{"compound": "Cu2Au4GaSb", "space_group": "R-3m", "method": "DFT-r2SCAN", "ε2 at 0.5 eV excluding the intraband (Drude) term": 68, "ε2 at 0.75 eV excluding the intraband (Drude) term": 81, "ε2 at 1 eV excluding the intraband (Drude) term": 68, "ε2 at 1.25 eV excluding the intraband (Drude) term": 38, "ε2 at 1.5 eV excluding the intraband (Drude) term": 29, "ε2 at 2 eV excluding the intraband (Drude) term": 18}
{"compound": "Ca2ZrPt3Si4", "space_group": "P-4m2", "method": "DFT-r2SCAN", "ε2 at 0.5 eV excluding the intraband (Drude) term": 63, "ε2 at 0.75 eV excluding the intraband (Drude) term": 45, "ε2 at 1 eV excluding the intraband (Drude) term": 25, "ε2 at 1.25 eV excluding the intraband (Drude) term": 22, "ε2 at 1.5 eV excluding the intraband (Drude) term": 17, "ε2 at 2 eV excluding the intraband (Drude) term": 19}